Calculated properties

DFT (r2SCAN) run on Tl₄KCs₃O₄ (space group P1, triclinic) finished: mean interatomic distance between cesium and its 3 nearest neighbouring atoms = 2.978 angstrom